Computed values

Compound & Space group & Case & Method & Remark & Result \\
\hline
BaGe2Si2 & P-3m1 & - & PET-OMat-S (machine-learned potential) & without LO-TO splitting & highest Γ-point phonon frequency 275 cm^-1 \\
SnHfSe$_{2}$Te$_{2}$ & Pm, #6 & - & HSE06+D3(BJ) & - & volume per atom 27.3 Å³ per atom \\
MoTi$_{2}$S$_{5}$Se & Cm, #8 & - & r²SCAN+D3(BJ) & - & ρ$_{calc}$ 4.207 g/cm³; mean NN distance 2.424 angstrom; a-axis lattice constant 17.27 angstrom; b 3.285 angstrom; length of lattice vector c 6.293 angstrom; interaxial angle β in the conventional cell 107.7 degrees \\
zincblende Si$_{0.5}$Ge$_{0.5}$ & F-43m, #216 & sheared by +3.6% between the [001] and [110] axes & DFT (r2SCAN) & - & lowest Γ-point phonon frequency excluding acoustic modes (imaginary reported as negative) 408.2 cm^-1; direction-averaged lattice contribution to the thermal conductivity at 300 K 120.3 W/(m·K); average lattice thermal conductivity of the isotopically pure crystal at 300 K 181.0 W/(m·K) \\
V4Mo & R-3m & at 12 GPa & DFT (r2SCAN) & - & volume per atom 13.0 Å³ per atom \\
ordered CuIn$_{0.5}$Al$_{0.5}$O$_{2}$ & P2/m, #10 & - & DD-r²SCANH & - & calculated direct band gap 3.053 eV \\
HP3-silicon disulfide & - & -0.8% equibiaxial strain in (001) & DFT (LDA) & - & calculated E$_{g}$ 2.32 eV \\
RbAu2PSe4 & I222 & - & DFT (PBEsol) & - & volume per atom 27.9 Å³ per atom \\